Computed values

PBEsol predicts that Cr4ZnSiC2 (space group P-6m2) (+1.6% biaxial strain in the (0001) plane) has an a of 2.868 Å, a unit-cell edge length c of 12.03 Å, a calculated density of 6.309 g/cm^3, a ⟨dNN⟩ of 2.104 Å, a d_min(C–first shell) of 1.930 Å and a maximum distance from C to its first-shell neighbors of 1.985 Å. PBE predicts that NiMn2SnO6 (space group R3, #146) has an a of 5.184 Å, a unit-cell edge length c of 13.94 Å, a calculated density of 5.885 g/cm^3, a ⟨dNN⟩ of 1.997 Å, a d_min(O–first shell) of 1.957 Å and a maximum distance from O to its first-shell neighbors of 2.180 Å. PBE predicts that HfZrTi2O8 (space group Pm, #6) (ε_[001] = -1%, uniaxial) has an a of 6.278 Å, a length of lattice vector b of 3.911 Å, a unit-cell edge length c of 9.287 Å, a calculated density of 3.594 g/cm^3, a ⟨dNN⟩ of 1.897 Å and a d_min(Hf–first shell) of 1.934 Å. PBE gives GaAlO3 (space group R-3) (-0.8% biaxial strain in the (0001) plane) an a of 4.890 Å, a unit-cell edge length c of 13.46 Å, a calculated density of 5.172 g/cm^3, a ⟨dNN⟩ of 1.890 Å, a d_min(Ga–first shell) of 1.926 Å and a maximum distance from Ga to its first-shell neighbors of 2.121 Å. PBEsol predicts that Te (space group Pm-3m, #221) has an a of 3.151 Å, a calculated density of 6.770 g/cm^3, a ⟨dNN⟩ of 3.151 Å, a d_min(Te–first shell) of 3.151 Å and a maximum distance from Te to its first-shell neighbors of 3.151 Å. As measured, Te (A8, P3121) has a density of 6.2 g/cm³ (293 K). PBEsol gives Ba2SbNbTe6 (space group P-3m1, #164) (at 3 gigapascals) an a of 7.406 Å, a unit-cell edge length c of 6.491 Å, a calculated density of 6.759 g/cm^3, a ⟨dNN⟩ of 2.992 Å, a d_min(Te–first shell) of 2.800 Å and a maximum distance from Te to its first-shell neighbors of 2.899 Å. r²SCAN gives IrO2 (space group P4_2/mnm, #136) (biaxial ε∥ = -2%, (110) plane) an a of 4.489 Å, a unit-cell edge length c of 3.115 Å, a calculated density of 11.87 g/cm^3, a ⟨dNN⟩ of 1.948 Å, a d_min(Ir–first shell) of 1.923 Å and a maximum distance from Ir to its first-shell neighbors of 1.995 Å. Experimentally, unstrained IrO2 (P42/mnm) has a density of 11.7 g/cm³. Experimentally, unstrained IrO2 (rutile, P42/mnm) has a = 4.49, c = 3.14 Å. PBEsol predicts that Sc3AlN4 (space group R-3m, #166) (ε_[0001] = -0.8%, uniaxial) has an a of 3.104 Å, a unit-cell edge length c of 59.93 Å, a calculated density of 4.340 g/cm^3, a ⟨dNN⟩ of 2.173 Å, a d_min(Al–first shell) of 2.110 Å and a maximum distance from Al to its first-shell neighbors of 2.112 Å. PBEsol gives NaScHf2O6 (space group Pmm2, #25) an a of 3.979 Å, a length of lattice vector b of 8.159 Å, a unit-cell edge length c of 4.124 Å, a calculated density of 6.461 g/cm^3, a ⟨dNN⟩ of 2.069 Å and a maximum distance from Hf to its first-shell neighbors of 2.158 Å. PBEsol predicts that SnGe2 (space group P-3m1, #164) has an a of 4.220 Å, a unit-cell edge length c of 10.36 Å, a calculated density of 5.488 g/cm^3 and a ⟨dNN⟩ of 2.509 Å. PBE gives Hf2ZrTiO8 (space group Pmm2) (-1% biaxial strain in the (001) plane) an a of 3.931 Å, a length of lattice vector b of 6.304 Å, a unit-cell edge length c of 9.669 Å, a calculated density of 4.325 g/cm^3, a ⟨dNN⟩ of 1.939 Å and a d_min(Zr–first shell) of 1.962 Å. PBEsol gives tetragonal PtS (biaxial ε∥ = -2%, (001) plane) an a of 3.405 Å, a unit-cell edge length c of 6.174 Å, a calculated density of 10.54 g/cm^3, a ⟨dNN⟩ of 2.298 Å, a d_min(Pt–first shell) of 2.298 Å and a maximum distance from Pt to its first-shell neighbors of 2.298 Å. When unstrained PtS (P42/mmc) is measured, the density is 10.1 g/cm³. When unstrained PtS (cooperite, P42/mmc) is measured, a = 3.47, c = 6.1 Å. PBEsol gives K2SbNbO6 (space group Pmm2, #25) (biaxial ε∥ = -1%, (100) plane) an a of 3.995 Å, a length of lattice vector b of 7.849 Å, a unit-cell edge length c of 3.965 Å, a calculated density of 5.194 g/cm^3, a ⟨dNN⟩ of 2.122 Å and a d_min(Nb–first shell) of 1.910 Å. PBE predicts that Sc2InAl3N6 (space group Amm2, #38) (biaxial ε∥ = +1%, (001) plane) has an a of 4.436 Å, a length of lattice vector b of 4.440 Å, a unit-cell edge length c of 12.81 Å, a calculated density of 4.866 g/cm^3, a ⟨dNN⟩ of 2.051 Å and a d_min(Al–first shell) of 1.979 Å. PBEsol predicts that GeSi4 (space group R3m) (+2% uniaxial strain along [0001]) has an a of 3.860 Å, a unit-cell edge length c of 48.36 Å, a calculated density of 2.954 g/cm^3, a ⟨dNN⟩ of 2.374 Å, a d_min(Si–first shell) of 2.368 Å and a maximum distance from Si to its first-shell neighbors of 2.431 Å. PBE+U predicts that BaSrCo2F8 (space group P2_1/m, #11) has an a of 7.859 Å, a length of lattice vector b of 5.831 Å, a unit-cell edge length c of 8.276 Å and an angle between the a and c axes of the conventional cell of 105.5 °.